Simulation summary

crystal & case & method & remark & H binding energy relative to interstitial H 5.0 Å into a-InGaZnO$_4$, positive if bound, E$_F$ at the CBM of a-InGaZnO$_4$ [eV] \\
\hline
C in place of O with additional H near the interface of amorphous SiO$_2$ atop amorphous InGaZnO$_4$ in model 2 & depth in a-InGaZnO$_4$ = 6.6 Å, relative to interface 1 & HSE06 & one site in one model; includes a wider rearrangement of the stack; an unsure charge correction; not checked against measurements & 0.49 \\